According to DFT (r2SCAN), TbRh2Si2 (I4/mmm) has an interband contribution to ε_2 at 0.5 eV of 44, an interband contribution to ε_2 at 0.75 eV of 38, an interband contribution to ε_2 at 1 eV of 36, an interband contribution to ε_2 at 1.25 eV of 24, an interband contribution to ε_2 at 1.5 eV of 22 and an interband contribution to ε_2 at 2 eV of 17.